{"formula": "TaMoN2", "sg": "Pmma", "xc": "PET-OMAD-S (machine-learned potential)", "lowest optical phonon at the zone centre (negative if imaginary) [cm⁻¹]": 142.1}
{"formula": "cobalt iridium palladium germanide CoIr2PdGe4", "sg": "Pm, #6", "xc": "PET-OMat-S (machine-learned potential)", "lowest optical phonon at the zone centre (negative if imaginary) [cm⁻¹]": 78.08}